Simulation summary

formula  space group  system  method  remark  result  experiment
BaBiSe2F  P4/nmm  +1.5% uniaxial strain along [110]  GGA-PBEsol  doubtful: two programs disagree under PBEsol  hole effective mass (harmonic mean over directions) 1.688 mₑ  -
TiSb4  Ibam  -  GGA-PBEsol  -  electronic density of states near the Fermi level (within about 0.4 eV) 0.564 states/eV per atom  -
YAg2Sb  P63/mmc  -  MS0  -  calculated band gap 0.00 eV  -
V2CrRh9  P4/mmm  -  r²SCAN  -  enthalpy of formation -0.32 eV atom⁻¹  -
potassium tantalum oxide (KTaO3)  Pm-3m  +2% biaxial strain in the (110) plane  LMBJ  doubtful  hole effective mass (harmonic mean over directions) 1.998 mₑ  -
CdPtAu6  I4/mmm  -  MS0  -  mean atomic volume 16.8 Å3/atom  -
Nd2CN2O2  P-3m1  -  PBEsol+SOC  -  net magnetic moment μ 0.84 μB per atom  -
SmCoGe  P4/nmm  on the lattice of SmCoSi  PBEsol+SOC  -  net magnetic moment μ 1.99 μB per atom  -
iridium dinitride (IrN2)  P21/c  -2.25% biaxial strain in the (100) plane  HSE  -  maximum distance from Ir to its first-shell neighbors 2.077 angstrom; out-of-plane strain ε⊥ for the (100) orientation 0.891 %  -
SrMg2Ag4  I4/mmm  +1% uniaxial strain along [110]  r²SCAN  -  a 7.253 angstrom; length of lattice vector c 5.681 angstrom; ρ_calc 6.309 g/cm3; average nearest-neighbor distance 2.860 angstrom; smallest first-neighbour distance of silver 2.802 angstrom; maximum distance from Ag to its first-shell neighbors 3.477 angstrom  -
ScTiCu4  P4/mmm  -  PET-OMat-S (machine-learned potential)  -  bulk elastic modulus 117 GPa  -
GePS  C2/m  -  rev-vdW-DF2  -  electronic density of states near the Fermi level (within about 0.2 eV) 0.301 states/eV per atom  -
Zr2Co2Cu  C2/c  -  BLYP  -  electronic density of states near the Fermi level (within about 0.2 eV) 0.993 states/eV per atom  -
ordered Sn0.5Si0.5O2  P312  P312 order with 12% unlike pairs  GGA-PBEsol  -  enthalpy of formation -2.08 eV atom⁻¹  -
hcp columbium  -  -  r²SCAN  -  ρ_calc 8.337 g/cm3; average nearest-neighbor distance 2.857 angstrom; a 2.857 angstrom; length of lattice vector c 5.235 angstrom; Nb-site bond length averaged over the 12 nearest neighbours 2.976 angstrom  Nb (Im-3m): density 8.6 g/cm³ (wire)
SnPb4CGe4  I-4m2  -  SevenNet-l3i5 (machine-learned potential)  -  bulk elastic modulus 50 GPa  -